First-principles data

- In2O3 in Pnma, no. 62: rSCAN (remark: doubtful: it includes the strain energy of another functional's geometry) formation energy per atom -1.66 eV/atom [lab value: In2O3 (Ia-3): formation enthalpy = -925.27 kJ/mol (298 K)]
- MgY2Se4 in P-6m2, no. 187: MS2 (remark: doubtful: it includes the strain energy of another functional's geometry) formation energy per atom -1.58 eV/atom